| compound | space group | system | experiment | method | result |
|---|---|---|---|---|---|
| Hf₂ZrCrN₄ | Pmmm | - | - | MS1 | electronic density of states near the Fermi level (within about 0.2 eV) 0.292 states/eV per atom; electron spin polarization in an energy window around EF -3.70 %; largest atomic spin magnetic moment 2.761 μ_B |
| Nb₂Se₃ | P2₁/m | +4.5% shear strain between [001] and [010] | - | AM05 | electronic density of states near the Fermi level (within about 0.2 eV) 0.514 states/eV per atom |
| Sc₂InO | R-3m | at 3 GPa | - | DFT-PBEsol | electronic density of states near the Fermi level (within about 0.2 eV) 0.288 states/eV per atom; average electron speed at the Fermi level 5.084 10⁵ m/s |
| L12 FePd₃ | Pm-3m | at 2.5 GPa | FePd3 (Cu3Au type, Pm-3m) at ambient pressure: ordered moment 2.7 μB (for Fe) | DFT-PBEsol | electronic density of states near the Fermi level (within about 0.2 eV) 0.891 states/eV per atom; electron spin polarization in an energy window around EF -51.73 %; largest atomic spin magnetic moment 3.310 μ_B |
| RbLaAs | Imm2 | - | - | DFT (r2SCAN) | electronic density of states near the Fermi level (within about 0.2 eV) 0.576 states/eV per atom |
| W2Ru | I4/mmm | - | - | DFT-PBEsol | electronic density of states near the Fermi level (within about 0.2 eV) 1.104 states/eV per atom; average electron speed at the Fermi level 4.307 10⁵ m/s |
| ScRhGe | P-62m | - | - | r2SCAN+rVV10 | electronic density of states near the Fermi level (within about 0.2 eV) 0.354 states/eV per atom |
| Sr₂IrAl₂ | C2/m | - | - | DFT (r2SCAN) | electronic density of states near the Fermi level (within about 0.2 eV) 0.595 states/eV per atom |
| Ru₄AuGa₅ | P4/mmm | - | - | HISS | electronic density of states near the Fermi level (within about 0.2 eV) 0.241 states/eV per atom |
| Hf2Ni4ZnGa | P-3m1 | - | - | WC | electronic density of states near the Fermi level (within about 0.2 eV) 0.638 states/eV per atom |
| V3MoC4 | P4/mmm | on the lattice of V3CrC4 | - | HSEsol | electronic density of states near the Fermi level (within about 0.2 eV) 0.381 states/eV per atom; VRH shear modulus G 306.2 GPa; isotropic Young's modulus in the Voigt–Reuss–Hill (VRH) scheme 757.1 GPa; c11 882.3 GPa; c12 365.2 GPa; c13 195.9 GPa |
| Lu₄SnSiS₂ | I-4m2 | - | - | rev-vdW-DF2 | electronic density of states near the Fermi level (within about 0.2 eV) 0.228 states/eV per atom |